According to MACE-MPA-0+D3(BJ) (machine-learned potential), substitutional La on the Ti site (LaTi) in columbite TiO₂ (1/8 substitution) has a substitutional energy of 1.06 eV.
At the HSE06 level, Ba₂PtPd (010) (P2₁/m, monoclinic) (9.2 Å slab) (remark: doubtful: it includes the strain energy of another functional's geometry) shows a surface energy σ of 0.56 J/m2.
According to HSE06, substitutional Lu on the La site (LuLa) in La₃MnAlS₇ (P6₃, hexagonal) (1/6 substitution) (remark: not the ground state) has a theoretical largest eigenvalue gap in the neighborhood of the Fermi level of 2.681 eV, a theoretical HOMO-LUMO gap of 2.681 eV, a cell spin magnetic moment of 10 μ_B and a highest spin moment of any atom of 4.487 μ_B.
According to HSE06, Ga₃PAs₂ (100) (C2, monoclinic) (5.9 Å slab) has an ionization potential (IP) of 5.52 eV.
According to HSE12, a neutral La antisite on the In site (LaIn) (site 1 of 2) in CaLaNi₄In₂ (Pmm2, orthorhombic) (supercell size: 32 atoms) has a mean density of states in a window of roughly ±0.4 eV centred on EF of 0.442 states/eV per atom.
At the r²SCAN level, K2Ir2TeSe3 (Cm) shows an average distance from Te to its 3 nearest neighbors of 2.636 Å and an average distance from Se to its 3 nearest neighbors of 2.564 Å.
At the r2SCAN+D3(BJ) level, a neutral N vacancy defect (VN) (next to 2 Al and 2 Sc) in Sc₅Al₃N₈ (P4̄, tetragonal) (supercell size: 32 atoms) shows a cell spin magnetic moment of 1 μ_B and a highest spin moment of any atom of 0.087 μ_B.
According to PBEsol, Co₄PtNi₃ (112̄0) (R3m, rhombohedral) (3.8 Å slab) has a work function φ of 4.73 eV.
At the r²SCAN level, Rh₅Pt₂ (I4/mmm, tetragonal) shows a mean density of states in a window of roughly ±0.4 eV centred on EF of 1.396 states/eV per atom.
According to LDA, AuAg (001) (Pmma, orthorhombic) (5.0 Å slab) has a mean density of states in a window of roughly ±0.2 eV centred on EF of 0.251 states/eV per atom.
According to r²SCAN, Ag₃GaAl₂ (Pmmn, orthorhombic) has a cell length a of 4.728 Å, a unit cell dimension b of 8.769 Å, a c of 4.777 Å, a density of 7.500 g/cm³, a mean nearest-neighbor separation of 2.751 Å and a separation of the closest pair of atoms of 2.734 Å.
According to rVV10, RuAg₂Zn₅ (Fmmm, orthorhombic) (remark: doubtful) has a mean density of states in a window of roughly ±0.4 eV centred on EF of 0.368 states/eV per atom.
According to LDA, substitutional W on the Zr site (WZr) in Hf₃ZrRh₂ (P4mm, tetragonal) (1/4 substitution) (remark: doubtful: it includes the strain energy of another functional's geometry) has a substitutional energy of 1.09 eV.
At the HSE06 level, a neutral W vacancy in WPdNi4 (F-43m) (24-atom cell, from the pure elements) (remark: doubtful: it includes the strain energy of another functional's geometry) shows a formation enthalpy of 2.57 eV.
According to PET-OMat-S (machine-learned potential), substitutional Ca on the Sr site (CaSr) in BaSr₂Pd (Cmcm, orthorhombic) (1/12 substitution) has a substitutional energy of -0.03 eV.
At the r²SCAN level, Ca₂MgO₃ (112̄0) (P3̄m1, trigonal) (4.9 Å slab) shows an electron affinity χ of 1.66 eV.
At the HISS level, Fe₄RhPt (F4̄3m, cubic) (remark: doubtful: the cells may be in different spin or electronic states, so their differences needn't come from the stated change) shows a mean density of states in a window of roughly ±0.4 eV centred on EF of 0.469 states/eV per atom and a spin polarization near EF of -56.82 %.
According to HSE06, Pd₂CuIn (112̄0) (P3m1, trigonal) (4.4 Å slab) has a mean density of states in a window of roughly ±0.2 eV centred on EF of 0.652 states/eV per atom.
At the HSE03 level, BaSrTe₂ (112̄0) (R3̄m, rhombohedral) (9.6 Å slab) shows a theoretical electronic band gap of 2.19 eV.
According to N12, V substituting for W in a sheet of WMoS3Se (1 in 6) (remark: doubtful) has a work function φ of 5.75 eV.
At the r2SCAN+D3(BJ) level, a two-dimensional (2D) nanosheet of SnZnSe₂ (P6₃mc, hexagonal) (layer count 1) shows a cleaving energy of 0.31 J/m2.
According to HSE06+D3, CdI2-type SiS2 (P-3m1) (remark: doubtful: two programs disagree under rVV10) has a direction-averaged hole mass mh (harmonic mean) of 0.455 m₀.
According to r²SCAN, BaAlNbO₅ (C2/c, monoclinic) (remark: doubtful) has a direction-averaged hole mass mh (harmonic mean) of 1.988 m₀.
According to HISS, Na2MgSnSe4 (I-4) has a theoretical electronic band gap of 3.06 eV.